Formula, Symmetry, Method, Remark, Highest optical phonon frequency at Γ [cm^-1], measured
YNbO4 (yttrium niobate), "P2/c, monoclinic", MACE-MPA-0 (machine-learned potential), without LO-TO splitting, 756, "YNbO4 (M fergusonite (monoclinic), C2/c): highest zone-centre phonon 815 cm⁻¹ (powder, Raman-active modes only, Raman spectroscopy)"